{"formula": "amorphous mixed oxide of indium, gallium and zinc in the atomic proportions 1:2:1", "case": "O atom (bonded to 2 Ga and 1 Zn; 3.67 Å from the defect) at an O vacancy with one H 3.9 Å away (charge -1; as H on metal; the missing O was bonded to 1 In, 2 Ga and 1 Zn; the metals nearest to the vacant site are Ga at 1.8 Å, In at 2.0 Å, In at 2.2 Å, Zn at 2.5 Å and In at 3.2 Å)", "xc": "r²SCAN", "remark": "such values missed their lab check; a learned potential made the glass; the structure isn't a minimum in HSE06; metals trap two of the electrons, and in HSE06 such forms are almost never as stable as charge +1", "nuclear quadrupole coupling constant C_Q of ¹⁷O [MHz]": 4.65, "EFG asymmetry parameter η": 0.78}
{"formula": "amorphous mixed oxide of indium, gallium and zinc in the atomic proportions 5:1:6", "case": "O atom (bonded to 4 Zn; 3.81 Å from the defect) at interstitial H (charge -1; as a hydroxyl; nearest metals Zn at 2.3 Å, Zn at 2.6 Å, In at 2.7 Å, In at 2.9 Å and In at 2.9 Å)", "xc": "r²SCAN", "remark": "such values missed their lab check; a learned potential made the glass; it may ionize in a larger cell; metals trap two of the electrons, and in HSE06 such forms are almost never as stable as charge +1; includes a lasting rearrangement of the glass", "nuclear quadrupole coupling constant C_Q of ¹⁷O [MHz]": -1.93, "EFG asymmetry parameter η": 0.86}
{"formula": "aqueous cleavage of the Si-Si bond of SiF3-SiF3 (a cluster model of silicon) by F⁻", "case": "3 additional explicit water molecules, 1 M etchant, associative mechanism", "xc": "PBE0-D3(BJ)/SMD//B3LYP-D4", "remark": "this method missed its lab check", "G(reactant complex) − G(separated reactants) at 25 °C [kJ/mol]": 19.9, "ΔG(INT1, adduct) at 25 °C relative to separated reactants [kJ/mol]": -46.1, "Gibbs free energy change from the free reactants to the second transition state (formation of the Si–F bond and 3 hydrogen transfers) at 25 °C [kJ/mol]": -24.0, "free energy of intermediate 2 (an adduct) with respect to the isolated reactants at 25 °C [kJ/mol]": -66.1, "free energy of the third TS referenced to infinitely separated reactants (Si–Si breaks) at 25 °C [kJ/mol]": -13.5, "Gibbs free energy of intermediate 3 (bond cleaved, new group on the central atom) relative to the separated reactants at 25 °C [kJ/mol]": -30.6}
{"formula": "amorphous Ga2O3", "case": "O atom (bonded to 3 Ga; 2.84 Å from the defect) at an O vacancy (charge 0; the missing O was bonded to 3 Ga; nearest metals Ga at 1.4 Å, Ga at 1.5 Å, Ga at 2.3 Å, Ga at 3.3 Å and Ga at 3.3 Å)", "xc": "HSE06 on r²SCAN geometries", "remark": "such values missed their lab check; a learned potential made the glass", "nuclear quadrupole coupling constant C_Q of ¹⁷O [MHz]": 5.60}
{"formula": "NbN", "sg": "Fm-3m", "case": "stretched along [111] with all other stress components relaxed to a constant 2 GPa hydrostatic tension, stress and strain in excess of their hydrostatic values", "xc": "r²SCAN", "remark": "in r2SCAN the structure is unstable, or nearly so, even before it's strained", "separation of the niobium–nitrogen neighbours most extended by the load at 12.5% applied tensile strain [angstrom]": 2.242, "separation of the niobium–nitrogen neighbours most extended by the load at 15% applied tensile strain [angstrom]": 2.252, "separation of the niobium–nitrogen neighbours most extended by the load at 17.5% applied tensile strain [angstrom]": 2.265, "separation of the niobium–nitrogen neighbours most extended by the load at 20% applied tensile strain [angstrom]": 2.279, "separation of the niobium–nitrogen neighbours most extended by the load at 22.5% applied tensile strain [angstrom]": 2.296, "separation of the niobium–nitrogen neighbours most extended by the load at 25% applied tensile strain [angstrom]": 2.313}
{"formula": "aqueous cleavage of the Si-As bond of SiH2(OH)-AsH2 (a cluster model of arsenic-doped silicon) by acid hydrolysis with H3O⁺", "case": "3 additional explicit water molecules, 1 M etchant, associative mechanism", "xc": "ωB97M-V/SMD//B3LYP-D4", "remark": "this method missed its lab check; probably too high, as the hydronium must stay beside the bond", "Gibbs free energy barrier at 25 °C (largest rise from the reactants or any preceding minimum) [kJ/mol]": 87.9, "decadic logarithm of the Eyring–Polanyi rate per bond in s⁻¹ at 25 °C with etchant at 1 mol dm⁻³": -2.6, "dilute-limit log k at 25 °C (k = second-order Eyring rate constant per bond in M⁻¹ s⁻¹)": -2.6}
{"formula": "gaseous CHFBr2", "case": "name: dibromofluoromethane", "xc": "G0W0@ωB97X-D3(BJ)//ωB97X-D3(BJ)", "remark": "not checked against measurements", "binding energy of occupied level 9, counted from the highest, with levels of like energy grouped [eV]": 22.1, "binding energy of occupied level 10, counted from the highest, with levels of like energy grouped [eV]": 25.2, "binding energy of occupied level 11, counted from the highest, with levels of like energy grouped [eV]": 26.8, "binding energy of occupied level 12, counted from the highest, with levels of like energy grouped [eV]": 38.9}
{"formula": "monoclinic HfO2", "sg": "P21/c", "case": "Sn on Hf's site next to W on Hf's site, charge 0, spin 1, about C1 symmetry, nucleus: W with 7 O at 2.02 to 2.19 Å, part of the defect and with the most spin", "xc": "PBEsol on HSE06 geometries", "local spin population from Voronoi analysis [electrons]": 1.352}
{"formula": "cubic Sc2O3", "sg": "Ia-3", "case": "Mn atom occupying a Sc lattice site (Mn_Sc), site 8a, first coordination shell 6 × O, average site–O distance 2.12 Å", "xc": "HSE", "remark": "this charge state isn't settled", "nearest-neighbour distance dNN of Mn (neighbour: O), charge +4 [angstrom]": 1.88, "displacement of Mn from the lattice site in charge state +4 [angstrom]": 0.08, "nearest-neighbour distance dNN of Mn (neighbour: O), charge +1 [angstrom]": 1.94, "displacement of Mn from the lattice site in charge state +1 [angstrom]": 0.00, "nearest-neighbour distance dNN of Mn (neighbour: O), charge 0 [angstrom]": 1.98, "displacement of Mn from the lattice site in charge state 0 [angstrom]": 0.00}
{"formula": "rutile SnO2", "sg": "P42/mnm", "case": "Mn on Sn's site, net spin 4 μB at charge +1 and 3 μB at charge 0", "xc": "HSE", "remark": "such values missed their lab check", "accepting-mode phonon energy ħΩ for charge state +1, along the +1/0 configuration coordinate [meV]": 28, "relaxation energy in charge state 0, from the equilibrium geometry of charge state +1 [eV]": 1.12, "HR factor, q = 0, starting at the q = +1 geometry": 30, "accepting-mode phonon energy ħΩ for charge state 0, along the +1/0 configuration coordinate [meV]": 32, "full width at half maximum of the emission band at 0 K for electron capture at charge +1 [eV]": 0.52}
{"formula": "β-Si3N4(0001) with NH2 and NH coverages of 6.0 and 6.0 nm⁻²", "case": "band of the Hf-N stretch of NH2 bonded to Hf (the higher in wavenumber of 2 such; one mode per cell) at the reacting site after the step N-HfCl2(NH2)* + NH3 → N-HfCl(NH2)2* + HCl (earlier: HfCl4 binds at N-H and loses Cl as HCl, then NH3 replaces the grafted group's Cl with NH2, releasing HCl), supercell cross-section 1.5 nm²", "xc": "r²SCAN+rVV10", "remark": "not checked against measurements; the product may have lower forms; less sure, as it couples to atoms that were held", "infrared intensity per cell for polarization perpendicular to the surface [km/mol]": 16}
{"formula": "rutile TiO2", "sg": "P42/mnm", "case": "Mg on Ti's site next to a vacancy of O, charge -1, spin 1/2, about C1 symmetry, nucleus: Ti with 6 O at 1.91 to 2.03 Å, 3.53 Å from the atom with the most spin, mean of 2 alike", "xc": "HSE", "remark": "hardly checked against measurements for such a metal; the orbital term is left out, and may be large", "⁴⁷Ti anisotropic hyperfine coupling b (A∥ = a + 2b) [MHz]": -0.36}
{"formula": "bare silicon (001) surface with a 2×1 reconstruction", "case": "band of the Si-Ge stretch of GeH3 bonded to Si (mixed with the motion of the slab's own bonds; one mode per cell) at the reacting site after the step GeH4(g) → GeH3* + H* (at the two atoms of one dimer (bare Si and bare Sn)), supercell cross-section 2.4 nm²", "xc": "rev-vdW-DF2", "remark": "the product may have lower forms; less sure, as it couples to atoms that were held", "harmonic normal-mode frequency [cm⁻¹]": 390}
{"formula": "threefold-coordinated Si atom with one dangling bond and three C neighbours, near the interface between Al2O3 and 4H-SiC(0001)", "case": "0.8 Å into the 4H-SiC from interface 1, the Si face, (0001), of 4H-SiC against Al2O3, total charge 0, reaction: Si• + HCl → Si-Cl + H", "xc": "r²SCAN+rVV10", "remark": "one path at one site in one model; the start was held apart, and is no minimum; the path dips below its end; not checked against measurements", "reaction energy ΔEr (EFS − EIS) [eV]": -0.78}
{"formula": "fluorinated hexagonal La2O3(0001) model with F, restructured, at a HF coverage of 6.7 per nm²", "case": "removal of one surface atom as H2O(g), 1.20 nm^2 surface supercell", "xc": "HSE06//r²SCAN+rVV10", "remark": "not checked against measurements; a rebuilt layer, which a real surface needn't reach; an upper bound", "E_removal (easiest site found, any ligands from the surface) [eV]": 0.77}
{"formula": "tetragonal SrTiO3", "sg": "I4/mcm", "case": "Cd on Ti's site, charge -1, spin 1/2, about C1 symmetry, nucleus: O with 1 Ti at 1.79 Å, 1 Cd at 2.15 Å and 4 Sr at 2.62 to 2.99 Å, 4.87 Å from the atom with the most spin", "xc": "PBEsol on HSE06 geometries", "remark": "this charge is never the stable one; some of the distortion may be the host's own", "a_iso(¹⁷O) [MHz]": -5.39, "A_dip(¹⁷O) (A∥ = A_iso + 2A_dip) [MHz]": -3.42, "CQ(¹⁷O) [MHz]": -1.01, "local spin population from Voronoi analysis [electrons]": 0.021}